Calculated properties

HSE06 gives Ge_Si in cubic TaMn2Si (Fm-3m, no. 225) (1 out of 8) (remark: doubtful: it includes the strain energy of another functional's geometry) a substitution energy of 0.2 eV.

r²SCAN predicts that Al_As in a sheet of Co2AsTe2 (1 out of 7) has a substitution energy of 0.4 eV.

PET-OMat-S (machine-learned potential) predicts that Y_Cd in NaCl-type cadmium(II) selenide (1 out of 16) has a substitution energy of -3.4 eV.

PBEsol predicts that Ca_Ti in LiNbO3-type zinc metatitanate (R3c, no. 161) (1 out of 8) has a substitution energy of 5.4 eV.

PBEsol predicts that Bi_Te (next to 1 Ti and 2 Zr) in a sheet of ordered Zr0.75Ti0.25Te2 (1 out of 24) (remark: doubtful) has a substitution energy of 1.4 eV.

PET-MAD-S 1.6 (machine-learned potential) gives Mo_Ta in tetragonal TaPd (P4/nmm, no. 129) (1 out of 16) a substitution energy of 0.8 eV.

BEEF-vdW predicts that N substituting for S in Pd3Sn2S2 (I213) (1 in 8) has a substitution energy of 2.4 eV.

LDA gives Mo_Ge in trigonal germanium (P-3m1, no. 164) (1 out of 36) (remark: doubtful: it includes the strain energy of another functional's geometry) a substitution energy of 3.2 eV.

r2SCAN-L predicts that As_Ge in tetragonal tungsten digermanide (I4/mmm, no. 139) (1 out of 18) (remark: doubtful: it includes the strain energy of another functional's geometry) has a substitution energy of 0.3 eV.

PBEsol gives K_Ag (8-fold site) in triclinic Ag2CuAsO4 (P1, no. 1) (1 out of 10) a substitution energy of -2.9 eV.

N12 gives Rh_Ir in A15 Ti3Ir (Pm-3n, no. 223) (1 out of 8) a substitution energy of 0.7 eV.

PBEsol predicts that Li_As (8-fold site) in monoclinic niobium diarsenide (C2/m, no. 12) (1 out of 24) has a substitution energy of 2.2 eV.

MACE-MPA-0+D3(BJ) (machine-learned potential) gives Ga_Pt in trigonal TiPtS4 (P-3m1, no. 164) (1 out of 6) a substitution energy of -0.4 eV.

r²SCAN gives W_V in triclinic Bi4V2O11 (P-1, no. 2) (1 out of 4) (remark: doubtful) a substitution energy of 1.8 eV.

r²SCAN gives S_O in beta-lead(IV) oxide (1 out of 16) a substitution energy of 2.4 eV.

HSE06 gives N_O (next to 4 Lu) in cubic Lu2Ir2O7 (Fd-3m, no. 227) (1 out of 28) a substitution energy of 5.3 eV.

MS-PBEl predicts that In_Mg in rhombohedral MgSc4Ag2Zn (R-3m, no. 166) (1 out of 4) (remark: doubtful: it includes the strain energy of another functional's geometry) has a substitution energy of -1.1 eV.

MACE-MPA-0 (machine-learned potential) predicts that Mn substituting for Mg in MgTaPd6 (P4/mmm) (1 in 4) has a substitution energy of 1.0 eV.

r2SCAN+SOC gives Sn_In (site 1 of 3) in hexagonal Ag2In (P-6m2, no. 187) (1 out of 16) (remark: doubtful: it includes the strain energy of another functional's geometry) a substitution energy of 0.5 eV.

r2SCAN+D3(BJ)-ATM+SOC predicts that Sc substituting for Zr (site 1 of 2) in HfZrSe2Te2 (P3m1) (1 in 6) (remark: doubtful: it includes the strain energy of another functional's geometry) has a substitution energy of -0.3 eV.

PET-OMat-S (machine-learned potential) predicts that As_Si (8-fold site) in rhombohedral ScRh3Si7 (R-3c, no. 167) (1 out of 28) has a substitution energy of 0.8 eV.

HSE06 predicts that In substituting for Zn (site 4 of 4) in HgZn2Se3 (P3m1) (1 in 12) (remark: doubtful: it includes the strain energy of another functional's geometry) has a substitution energy of 1.3 eV.

MACE-MPA-0 (machine-learned potential) gives Al_Sn in rhombohedral UAu2Sn (R-3m, no. 166) (1 out of 8) a substitution energy of -0.3 eV.

LDA gives In_Sn (site 2 of 3) in trigonal Sn3GeS3Se5 (P3m1, no. 156) (1 out of 12) (remark: doubtful: it includes the strain energy of another functional's geometry) a substitution energy of 0.4 eV.

r2SCAN+SOC predicts that Zn substituting for Ge in Pd2Ge (I4/mmm) (1 in 8) (remark: doubtful: it includes the strain energy of another functional's geometry) has a substitution energy of 0.1 eV.

PET-MAD-S 1.6 (machine-learned potential) predicts that Br_C (4-fold site) in rhombohedral Al8C3N4 (R-3m, no. 166) (1 out of 9) has a substitution energy of 0.9 eV.

PBEsol gives Fe_Tc in CsCl-type VTc (1 out of 16) a substitution energy of 0.6 eV.

r2SCAN+D3(BJ)-ATM gives S_O (site 1 of 2) in 6H-barium titanium oxide (1 out of 18) a substitution energy of 3.6 eV.

AM05 gives Au_Pd (site 3 of 3) in rhombohedral Pt3Pd5 (R-3m, no. 166) (1 out of 20) (remark: doubtful: it includes the strain energy of another functional's geometry) a substitution energy of 0.1 eV.

r²SCAN predicts that Si_As (site 3 of 7) in monoclinic In4GaAl2As7 (Cm, no. 8) (1 out of 21) has a substitution energy of 2.0 eV.

r2SCAN+SOC gives Cd substituting for Ir (site 2 of 2) in TaIr (Pmma) (1 in 12) a substitution energy of 2.4 eV.

r²SCAN gives Lu_Y (8-fold site) in hexagonal Y5Ge3O (P63/mcm, no. 193) (1 out of 20) a substitution energy of 0.0 eV.